Computed values

La2CrO6 (C2/c), electrons by r²SCAN + SOC (remark: The electrons are so heavy that they may hop rather than move in bands, which the calculation assumes) -> highest power factor over relaxation time (300 K) 12 ×10¹⁰ W/(m K² s)
CsTh2(PO4)3 (C2/c), holes by HSE06 + SOC -> highest power factor over relaxation time (600 K) 9.7 ×10¹⁰ W/(m K² s), highest power factor over relaxation time (900 K) 11 ×10¹⁰ W/(m K² s)
Bi3O2Se3 (I4/mmm), electrons by r²SCAN + SOC (remark: The undoped crystal's own electrons and holes change the coefficient by 10 μV/K or more up to 10¹⁸ per cm³ at 300 K, up to 10¹⁹ at 600 K and up to 10²⁰ at 900 K, and the second set's often at heavier doping and lower temperature too. Those values hang on the gap, and on giving electrons and holes the same relaxation time. r2SCAN usually makes a gap too narrow) -> highest power factor over relaxation time (with a coefficient of at least 100 microvolt per K, 600 K) 15 ×10¹⁰ W/(m K² s), highest power factor over relaxation time (with a coefficient of at least 100 microvolt per K, 900 K) 21 ×10¹⁰ W/(m K² s)
Sn5TeS4 (C2/m), electrons by HSE06 + SOC -> highest power factor over relaxation time (600 K) 34 ×10¹⁰ W/(m K² s), highest power factor over relaxation time (900 K) 61 ×10¹⁰ W/(m K² s)
WMo3Te2Se6 (P3m1), free carriers (electrons) by HSE06 + SOC -> highest power factor over relaxation time (with a coefficient of at least 100 microvolt per K, 300 K) 7.2 ×10¹⁰ W/(m K² s), highest power factor over relaxation time (with a coefficient of at least 100 microvolt per K, 600 K) 28 ×10¹⁰ W/(m K² s)
ZnV2O2F8 (P-1), hole transport by HSE06 + SOC (remark: The holes are so heavy that they may hop rather than move in bands, which the calculation assumes) -> highest power factor over relaxation time (300 K) 9.7 ×10¹⁰ W/(m K² s), highest power factor over relaxation time (600 K) 9.3 ×10¹⁰ W/(m K² s), highest power factor over relaxation time (900 K) 8.6 ×10¹⁰ W/(m K² s)
MgHfF6 (R-3), free carriers (electrons) by HSE06 + SOC -> highest power factor over relaxation time (300 K) 2.9 ×10¹⁰ W/(m K² s), highest power factor over relaxation time (600 K) 7.9 ×10¹⁰ W/(m K² s), highest power factor over relaxation time (900 K) 12 ×10¹⁰ W/(m K² s)
W2MoTe4Se2 (P3m1), holes by r²SCAN + SOC (remark: The undoped crystal's own electrons and holes change the coefficient by 10 μV/K or more up to 10¹⁸ per cm³ at 300 K, up to 10¹⁹ at 600 K and up to 10²⁰ at 900 K, and the second set's often at heavier doping and lower temperature too. Those values, of which some even have their sign reversed, hang on the gap, and on giving electrons and holes the same relaxation time. r2SCAN usually makes a gap too narrow. HSE06 gives these bands a gap of 0.38 eV) -> highest power factor over relaxation time (300 K) 2.4 ×10¹⁰ W/(m K² s), highest power factor over relaxation time (600 K) 5.6 ×10¹⁰ W/(m K² s), highest power factor over relaxation time (900 K) 13 ×10¹⁰ W/(m K² s)
Ge2Sb2Se5 (P-3m1), hole transport by r²SCAN + SOC (remark: The undoped crystal's own electrons and holes change the coefficient by 10 μV/K or more up to 10²⁰ per cm³ at 300 K, up to 10²⁰ at 600 K and up to 10²⁰ at 900 K, and the second set's often at heavier doping and lower temperature too. Those values, of which some even have their sign reversed, hang on the overlap, and on giving electrons and holes the same relaxation time. r2SCAN can close a real gap. HSE06 gives these bands no gap) -> highest power factor over relaxation time (900 K) 5.6 ×10¹⁰ W/(m K² s)
Sn5TeSe4 (C2/m), free carriers (electrons) by r²SCAN + SOC (remark: The undoped crystal's own electrons and holes change the coefficient by 10 μV/K or more up to 10¹⁸ per cm³ at 300 K, up to 10¹⁹ at 600 K and up to 10²⁰ at 900 K, and the second set's often at heavier doping and lower temperature too. Those values hang on the gap, and on giving electrons and holes the same relaxation time. r2SCAN usually makes a gap too narrow. HSE06 gives these bands a gap of 0.14 eV) -> highest power factor over relaxation time (900 K) 92 ×10¹⁰ W/(m K² s)
Sr2CuZn2P3 (P63/mmc), electrons by HSE06 + SOC -> highest power factor over relaxation time (300 K) 17 ×10¹⁰ W/(m K² s), highest power factor over relaxation time (600 K) 51 ×10¹⁰ W/(m K² s), highest power factor over relaxation time (900 K) 86 ×10¹⁰ W/(m K² s)
Sr2InTaO6 (I4/m), free carriers (electrons) by HSE06 + SOC -> highest power factor over relaxation time (300 K) 6.0 ×10¹⁰ W/(m K² s), highest power factor over relaxation time (600 K) 15 ×10¹⁰ W/(m K² s), highest power factor over relaxation time (900 K) 24 ×10¹⁰ W/(m K² s)
Cu2O (P2_1/m), free carriers (electrons) by HSE06 + SOC -> highest power factor over relaxation time (300 K) 2.1 ×10¹⁰ W/(m K² s), highest power factor over relaxation time (600 K) 5.7 ×10¹⁰ W/(m K² s), highest power factor over relaxation time (900 K) 9.9 ×10¹⁰ W/(m K² s)
Ba3Co(CN)3 (P63/m), electrons by HSE06 + SOC -> highest power factor over relaxation time (with a coefficient of at least 100 microvolt per K, 300 K) 4.6 ×10¹⁰ W/(m K² s)
33R-SiC, free carriers (electrons) by HSE06 + SOC -> highest power factor over relaxation time (600 K) 32 ×10¹⁰ W/(m K² s), highest power factor over relaxation time (900 K) 54 ×10¹⁰ W/(m K² s)
Ba2Si (Pnma), free carriers (electrons) by r²SCAN + SOC (remark: The undoped crystal's own electrons and holes change the coefficient by 10 μV/K or more up to 10¹⁸ per cm³ at 300 K, up to 10¹⁹ at 600 K and up to 10²⁰ at 900 K, and the second set's often at heavier doping and lower temperature too. Those values hang on the gap, and on giving electrons and holes the same relaxation time. r2SCAN usually makes a gap too narrow. HSE06 gives these bands a gap of 0.32 eV) -> highest power factor over relaxation time (600 K) 9.7 ×10¹⁰ W/(m K² s), highest power factor over relaxation time (900 K) 20 ×10¹⁰ W/(m K² s)